Calculated properties

Formula & Space group & Method & Result \\
\hline
monoclinic intermetallic La$_{2}$Ni$_{2}$In$_{3}$ & C2/m, no. 12 & r²SCAN & nearest neighbours (Ni–In) 2.65 Å; nearest neighbours (La–Ni) 3.05 Å \\
monoclinic intermetallic Mg$_{2}$Pd$_{2}$Al$_{3}$ & C2/m, no. 12 & r²SCAN & nearest neighbours (Pd–Al) 2.52 Å; nearest neighbours (Mg–Pd) 2.67 Å \\
monoclinic Ba$_{8}$N$_{2}$S & C2/m, no. 12 & r2SCAN+rVV10 & nearest neighbours (Ba–N) 2.46 Å; nearest neighbours (Ba–S) 3.12 Å \\
rhombohedral Ce$_{3}$Tl$_{3}$GeSe$_{8}$ & R-3m, no. 166 & r2SCAN+rVV10 & nearest neighbours (Ge–Se) 2.84 Å; nearest neighbours (Ce–Se) 2.87 Å; nearest neighbours (Tl–Se) 3.25 Å \\